Computed values

compound, symmetry, system, functional, remark, result
HfNi4Si2, P4_2/mnm, "neutral Hf on the Ni site (Hf_Ni), 28 atoms per supercell", r²SCAN, -, DOS within ~0.4 eV of E_F 0.653 states/eV per atom
In3Al2NP4, Cm, -, LDA, -, calculated minimum direct energy gap 0.372 eV
Hf6MoAl, C2/m, "neutral Al on the Hf site (Al_Hf) (12-fold site), supercell size: 32 atoms, reference: pure elements", mBEEF, doubtful: it includes the strain energy of another functional's geometry, formation energy E_f -0.40 eV
Pt3TiNi2Al9, R3, -, WC, doubtful: it includes the strain energy of another functional's geometry, formation energy -0.63 eV atom⁻¹
Ca2Cu3, P-3m1, -, r²SCAN, -, V/N 23.7 Å3/atom
ZrSn4S10, -, "S-site Cl (Cl_S) (site 2 of 5) in a sheet, site fraction 1/20", PBEsol, doubtful: the cell isn't fully relaxed, energy of substitution -0.80 eV
K2Na2Ag2SbBi, Pm, -, BEEF-vdW, -, V/N 33.0 Å3/atom
V3B2, Cmcm, -, MACE-MPA-0 (machine-learned potential), doubtful: it relaxed to a cell whose proportions differ from the given one's by over 8%, isotropic shear modulus μ (Hill approximation) 95.68 GPa; Hill-averaged Young's modulus 248.0 GPa; highest Γ-point phonon frequency of the simulation cell 560.9 1/cm; Poisson's ratio from the Hill-averaged bulk and shear moduli 0.296; isotropic aggregate V_P 7.675 km/s; transverse acoustic velocity v_T in polycrystalline form 4.132 km/s
Cr2HfVN4, R3m, "(11-20) surface, 4.5 Å film", r²SCAN, doubtful, net magnetization 0.71 μB per atom
Ru2RhNi2Al5, P4mm, "(110)-oriented surface, 6.3 Å thick film", PET-OMat-S (machine-learned potential), -, surface energy 1.83 J/m2
CuAuSn, I4/mmm, "Au-site In (In_Au), site fraction 1/10", r2SCAN+D3(BJ)-ATM, -, DOS within ~0.4 eV of E_F 0.296 states/eV per atom
Hf6PtSn, Pm-3, -, r²SCAN, -, unit-cell edge length a 5.472 angstrom
ZrNiSi, Pnma, "neutral P in an interstitial position (P_i), supercell size: 24 atoms, reference: pure elements", SevenNet-0 (machine-learned potential), -, formation energy E_f 0.61 eV
Mn3Pt, Pm-3m, "(311) surface, 5.4 Å film", HSE06, doubtful: the result may owe much to the strain of another method's geometry, DOS within ~0.2 eV of E_F 0.341 states/eV per atom; spin polarization near the Fermi level -26.20 %; max. atomic spin moment m_s 4.334 Bohr magnetons
CsCuF3, I4/mcm, "(100) surface, 6.5 Å film", PBEsol+DMFT, -, largest screened d-shell local moment in the paramagnetic phase 0.940 Bohr magnetons; max. d-shell μ_inst 0.976 Bohr magnetons
Ba2InO3F, P4/nmm, "(100)-oriented surface, 8.3 Å thick film", optPBE-vdW, doubtful: it includes the strain energy of another functional's geometry, surface energy 0.80 J/m2
Fe2O3, R-3c, "(10-11) surface, 5.8 Å film", r²SCAN, -, net magnetization 1.33 μB per atom
MgSc6Ir5, C2/m, "Ir-site Mn (Mn_Ir) (site 1 of 3), site fraction 1/10", r²SCAN, -, unit-cell edge length a 7.906 angstrom; b-axis length 13.87 angstrom; unit cell dimension c 4.580 angstrom; average of the 14 shortest interatomic distances from the doping site 2.975 angstrom; volumetric strain based on volume per atom -0.507 %
Sc2Hf2Co3, R-3m, -, r2SCAN+rVV10, -, V/N 16.7 Å3/atom
AlAsSe3, C2/m, "Se-site Te (Te_Se) (next to 2 Al and 1 As), site fraction 1/18", r2SCAN+D3(BJ), -, b-axis length 3.534 angstrom; unit cell dimension c 10.23 angstrom; average of the 3 shortest interatomic distances from the doping site 2.681 angstrom; volumetric strain based on volume per atom 2.123 %
Cd3Mg2S4Se, Imm2, -, WC, -, calculated E_g 0.30 eV
Zn2SnSiN4, Pmn2_1, -, PBEsol, -, calculated minimum direct energy gap 1.196 eV
BaCaC2O6, P2_1/m, "(010)-oriented surface, 5.2 Å thick film", MACE-MPA-0 (machine-learned potential), -, surface energy 0.83 J/m2
Ba2Y2O5, C2/m, -, MACE-MPA-0 (machine-learned potential), -, bulk modulus K 97 GPa